formula & case & functional & remark & result \\
\hline
Mo$_3$Si-on-Mo$_3$Si(110) thermal ALD (Si-terminated starting surface, MoF$_5$ pulse, then Si$_2$Cl$_6$ pulse, then H$_2$ pulse) & doses: 10 Pa for 2 s then 100 Pa for 10 s then 100 Pa for 10 s, with 5 s purges & a mean-field microkinetic model on rev-vdW-DF2 (worse than guessing on published processes) & this model missed its lab check; growth from the precursor alone may be false; saturation is unsure, as dense layers rebuild the surface; no growth of Mo3Si; that may be false, as this functional puts deposition too far uphill; a gap in growth may be false, as a full layer can jam in the model & net Mo deposition per ALD cycle at 200 °C 0.00 atoms/nm²; net Si deposition per ALD cycle at 200 °C 0.00 atoms/nm² \\
Mo-on-Mo(321) thermal ALD with (C5H5)Mo(CO)2NO dosed before CH$_3$OH in each cycle & doses: 10 Pa for 2 s then 100 Pa for 10 s, with 5 s purges & a mean-field microkinetic model on optB88-vdW//rev-vdW-DF2 (worse than guessing on published processes) & this model missed its lab check; every site acts as a step edge in the model; the model has no sink for the precursor's carbon, so any that stays limits growth; saturation is unsure, as dense layers rebuild the surface; no growth of Mo, with solid C favoured; that may be false, as this functional puts deposition too far uphill & net Mo deposition per ALD cycle at 100 °C 0.00 atoms/nm²; net Mo deposition per ALD cycle at 300 °C 0.00 atoms/nm²; net Mo deposition per ALD cycle at 400 °C 0.00 atoms/nm² \\
thermal ALD, film: MoSi$_2$, starting surface: tetragonal MoSi$_2$(112), Si-terminated, pulse sequence: MoCl$_5$, Si$_2$H$_6$ & doses: 10 Pa for 2 s then 100 Pa for 10 s, with 5 s purges & a mean-field microkinetic model on rev-vdW-DF2 (worse than guessing on published processes) & this model missed its lab check; some by-products' volatility is assumed; saturation is unsure, as dense layers rebuild the surface; etching; that may be false, as this functional puts deposition too far uphill; the amount may depend on the film's assumed reach & net Mo deposition per ALD cycle at 200 °C -2.6 atoms/nm²; net Si deposition per ALD cycle at 200 °C -5.2 atoms/nm²; net Mo deposition per ALD cycle at 300 °C -5.0 atoms/nm²; net Si deposition per ALD cycle at 300 °C -10 atoms/nm²; net Mo deposition per ALD cycle at 400 °C -5.0 atoms/nm²; net Si deposition per ALD cycle at 400 °C -10 atoms/nm² \\